DFT results

Mg2AgGaSe2S2 in Fmm2 by DFT-LDA -> 50th-percentile optical transition energy 5.587 eV, mixing energy relative to Mg2AgGaS4 and Mg2AgGaSe4 in the I-42m structure 4.405 meV atom⁻¹
Mg4SeO3 in Pm-3m by HSE06 hybrid DFT -> 50th-percentile optical transition energy 9.890 eV
beta-ZrMo2O8 by HSE06 hybrid DFT -> 50th-percentile optical transition energy 8.223 eV
Fe2Ge8As3P5 in P1, triclinic by HLE16 -> 50th-percentile optical transition energy 2.981 eV
YOBr in P4/nmm by DFT (PBEsol) -> 50th-percentile optical transition energy 7.914 eV
Li4CdN2 in C2/m, monoclinic by DFT (PBEsol) -> 50th-percentile optical transition energy 3.589 eV
Ba2Sn3O8 in C2/m by HSE06 hybrid DFT -> 50th-percentile optical transition energy 10.75 eV
K2Al2SeS3 in P1, triclinic by MN12-SX -> 50th-percentile optical transition energy 7.455 eV
Sb4SiS8 in F-43m by MN15-L -> 50th-percentile optical transition energy 4.437 eV
K2TlAgH4 in Imm2 by M05 -> 50th-percentile optical transition energy 5.036 eV
rhombohedral BiAlO3 in R3c by r2SCAN meta-GGA -> 50th-percentile optical transition energy 6.923 eV
CaAl2O4 in P2_1/m, monoclinic by r2SCAN meta-GGA -> 50th-percentile optical transition energy 12.95 eV
ZnCd4Se2S3 in C2 by PBEsol+D3 -> 50th-percentile optical transition energy 4.915 eV
Sb4SiSe4S4 in Imm2, orthorhombic by TPSSh -> 50th-percentile optical transition energy 3.984 eV
CsMgAgS2 in Cmme, orthorhombic by DD-RSH-CAM -> 50th-percentile optical transition energy 8.302 eV
InTaO4 in I4_1md, tetragonal, neutral O-site vacancy (next to 2 In and 1 Ta), calculated in a cell of 24 atoms by MVS -> 50th-percentile optical transition energy 7.139 eV
AlB4P3Sb2 in R3m by rev-vdW-DF2 -> 50th-percentile optical transition energy 4.798 eV
Si4PN3 in C2/m, monoclinic by HSE06 hybrid DFT -> 50th-percentile optical transition energy 6.686 eV, mixing energy relative to SiN and SiP in the Pnnm structure 280.8 meV atom⁻¹
Cd8SeTe7 in Pmm2, orthorhombic by HSE06 hybrid DFT -> 50th-percentile optical transition energy 5.102 eV
NaAg3Al2B2S8 in C2, monoclinic by HSE06 hybrid DFT -> 50th-percentile optical transition energy 7.275 eV
BaSi4O9 in P-6c2 by TASK -> 50th-percentile optical transition energy 16.04 eV
SrScAgTe3 in Cmcm, orthorhombic by DFT (PBEsol) -> 50th-percentile optical transition energy 2.980 eV
MgGeP2 in Fdd2, orthorhombic by r2SCAN meta-GGA -> 50th-percentile optical transition energy 4.707 eV
Ca2MgTeS2 in Immm, orthorhombic by TASK -> 50th-percentile optical transition energy 7.481 eV